Computed values

tetragonal Bi$_{2}$EuCa$_{3}$O (space group I4mm, No. 107) was studied in r2SCAN+rVV10, where its volume equals 26.8 Å³/atom. Within r2SCAN, tetragonal MnCu$_{2}$TlS$_{4}$ (space group I-42m, No. 121) is found to have a mean Bader charge (Tl) of 0.90 e, a mean Bader charge (Cu) of 0.60 e, a mean Bader charge (Mn) of 1.22 e and a mean Bader charge (S) of -0.83 e. rhombohedral ZnPt$_{6}$Y$_{2}$B (space group R-3m, No. 166) was studied in r2SCAN, where its mean Bader basin volume (Y) equals 14.8 Å³, its mean Bader basin volume (Pt) equals 21.5 Å³, its mean Bader basin volume (Zn) equals 11.4 Å³ and its mean Bader basin volume (B) equals 5.1 Å³. Within r2SCAN, Sc3N2S (space group P-3m1) is found to have a resistivity times mean free path along worst axis of 90.8 ×10⁻¹⁶ Ω m².